Computed values

Al substituting for Ru at the asymmetric 52.2° grain boundary (3 -4 0)/(2 -11 10) (Σ75) in CsCl-type RuAl, lowest arrangement found, 1.5 antisite atoms per nm² by r2SCAN meta-GGA (remark: not checked against measurements) → per-antisite average segregation energy relative to a bulk RuAl substitutional site (negative values favour segregation) -1.22 eV